Computed values

B₂PAs in I4̄2d, -1.5% uniaxial strain along [110] / PET-MAD-S 1.6 (machine-learned potential) / strain energy per atom 2.907 meV per atom / uniaxial tensile stress (negative in compression) -5.039 GPa
GaAlSSe₂ in Cc / r²SCAN (remark: without LO-TO splitting) / ω_max(Γ) 480 1/cm
Co₃NiCu₈ in P3̄m1 / OFR2 / density of states within about 0.4 eV of the Fermi energy 0.677 states/eV per atom / spin polarisation near the Fermi level -47.76 % / maximum spin magnetic moment on a single atom 1.674 Bohr magnetons
AlBP₂ in P3m1, -2% uniaxial strain along [11-20] / PET-MAD-S 1.6 (machine-learned potential) / mean atomic volume 16 Å³/atom
BaSr2As2 in P-3m1 / LDA / elastic stiffness coefficient c44 28.71 GPa / highest Gamma-point phonon wavenumber of the calculated cell 160.7 1/cm / Poisson's ratio (Hill) 0.302 / polycrystalline longitudinal sound velocity 3.112 km/s / polycrystalline transverse sound velocity 1.657 km/s / Debye temperature from elastic constants 171.0 K
LiHg₂TlSe₂S₂ in C2 / GGA-PBEsol (remark: doubtful: the gap is so narrow that the bands may be inverted) / directionally averaged hole effective mass (harmonic mean) 0.106 m_0
MgCu₄Tl in F4̄3m / SG4 / frequency of the lowest Γ-point optical mode (negative values denote imaginary frequencies) 90.70 1/cm
Ta₂TiIr in Fm3̄m / LDA / density of states within about 0.2 eV of the Fermi energy 0.615 states/eV per atom / Fermi velocity averaged over the Fermi surface 4.253 10⁵ m/s
MgPdCuSi in F4̄3m / r²SCAN / mean atomic volume 14 Å³/atom
HfRuVSi₂ in I4̄m2 / LDA / net magnetic moment μ 0.0 μ_B/atom
Ti₃CuAl₂ in P4/mmm / EAM (force field) / frequency of the lowest Γ-point optical mode (negative values denote imaginary frequencies) 75.09 1/cm
La₂RhAuC in P4/mmm / HSE12+SOC / density of states within about 0.2 eV of the Fermi energy 0.328 states/eV per atom
Zr3IrRh2Zn3 in P-62m / r²SCAN+rVV10 / E_f -0.7 eV atom⁻¹
Al3SnCu2 in Fmm2 / r²SCAN+SOC / E_f 0.0 eV atom⁻¹
ZrNbSe₄ in I4̄m2 / r²SCAN / ρλ figure of merit for c-axis transport 67.70 10⁻¹⁶ Ω m²
ordered CdS₀.₄Se₀.₆ in R3m, -1% biaxial strain in the (0001) plane / vdW-DF2 (remark: doubtful: the gap is so narrow that the bands may be crossed or inverted) / theoretical E_g 0.1 eV